DFT-HSE06 gives Ba2 Fe1 Se3 in Pnma, no. 62 a calculated least direct gap of 2.46 eV.